Simulation summary

Formula & System & Functional & Remark & Reaction energy of the ligand's uptake [eV] \\
\hline
(10$\bar{1}$0) LaCl$_3$ & reaction La(NH2)2* + Cl* + NH3(g) → La(NH2)3* + HCl(g) at a top La atom (originally bonded to 8 Cl), 1.96 nm² surface cell & HSE06-D3(BJ)//r²SCAN+rVV10 & not checked against measurements; a state may be metastable & 1.82 \\
fluorinated α-Al$_2$O$_3$(0001), θ(F) = 10.2 nm⁻² & reaction Al* + F* + H(Me2amd)(g) → Al(Me2amd)* + HF(g) (Me2amd = N,N'-dimethylacetamidinate) at a top Al atom (originally bonded to 3 F and 3 O), rebuilt surface structure, A$_{cell}$ = 1.37 nm² & ωB97M-V//r²SCAN+rVV10 & not checked against measurements; the surface has many rebuilt forms, and lower ones may exist & -1.61 \\